DFT results

Compound & Symmetry & System & Theory & Remark & Result & measured \\
\hline
Gd$_2$SeP & R$\bar{3}$m & +1.5% biaxial strain in (0001), no Poisson relaxation & GGA-PBE & - & mean Fermi velocity ⟨v$_F$⟩ 3.694 10⁵ m/s; maximum spin magnetic moment on a single atom 6.928 μ_B & - \\
CdPtHf$_4$ & C2/m & - & r²SCAN & - & computed band gap E$_g$ 0.00 eV & - \\
Pd$_2$GeSi & Pmc2$_1$ & +3% biaxial strain in (001), no Poisson relaxation & rev-vdW-DF2 & - & N(E) within ~0.2 eV of E$_F$ 0.279 states/eV per atom & - \\
PtRu$_9$ & P$\bar{6}$m2 & -0.5% (10$\bar{1}$0) biaxial strain & PET-MAD-S 1.6 (machine-learned potential) & - & mean atomic volume 13.6 Å^3/atom & - \\
TiPbO$_2$Te & I4mm & external pressure of 20 GPa & PBE+SOC & - & N(E) within ~0.2 eV of E$_F$ 0.269 states/eV per atom & - \\
Rh$_4$ScY$_3$ & Im$\bar{3}$m & - & GGA-PBE & - & E$_{form}$ -0.85 eV atom⁻¹ & - \\
NbTiSr$_2$O$_6$ & P4/mmm & [110]–[001] shear strain: +4.5% & GGA-PBEsol & - & N(E) within ~0.2 eV of E$_F$ 0.189 states/eV per atom; energy difference ΔE with respect to the unstrained lattice 6.792 meV/atom; shearing stress (τ) 3.907 GPa & - \\
AgK$_5$S$_3$ & P$\bar{6}$2m & -3% (0001) biaxial strain & DFT-LDA & - & energy difference ΔE with respect to the unstrained lattice 14.21 meV/atom; ⟨σ$_∥$⟩ (tension positive) -2.788 GPa & - \\
InAl5Sb6 & P31m & -1.2% biaxial strain in the (10-10) plane & AM05 & - & orientationally averaged effective hole mass (harmonic average) 0.189 mₑ; energy difference ΔE with respect to the unstrained lattice 2.852 meV/atom; ⟨σ$_∥$⟩ (tension positive) -1.263 GPa & - \\
NiO & Fm-3m & -1.2% biaxial strain in the (001) plane & GGA-PBE & not the ground state & density ρ 6.718 g cm⁻³; mean nearest-neighbour (NN) spacing 2.077 Å; shortest Ni–X distance (X in the first shell) 2.077 Å; longest Ni–neighbour distance in the first coordination sphere 2.139 Å; relative change in the (001) interplanar spacing 1.790 % & unstrained NiO (Fm-3m): density = 6.72 g/cm³ (298 K) \\
Ti$_2$SrPbO$_6$ & Fm$\bar{3}$m & - & GGA-PBEsol & - & E$_{form}$ -2.84 eV atom⁻¹ & - \\
MgHg5Se3Te3 & P3m1 & on the lattice of MgCd5Se3Te3 & GGA-PBEsol & doubtful: the k-mesh, or the interpolation on it, may be too coarse & transverse wave speed c$_T$ in a polycrystalline solid 1.197 km s⁻¹; Debye characteristic temperature from elastic data 128.6 K & - \\
FeBi$_3$O$_6$ & P31c & - & PBE+U & - & mean atomic volume 15.9 Å^3/atom & - \\
NiPdPtCo & Pmmm & - & DFT-LDA & doubtful: it includes the strain energy of another functional's geometry & E$_{form}$ 0.08 eV atom⁻¹ & - \\
body-centered cubic Mo & - & - & GGA-PBEsol & - & elastic modulus C$_{44}$ 106.0 GPa & C44 = 109.2 GPa (single crystal, 273 K) \\
Bi$_2$Sb$_4$Te$_9$ & - & freestanding sheet, in-plane ε$_{xx}$ = ε$_{yy}$ = +1% & rSCAN & - & ionization energy 5.39 eV & - \\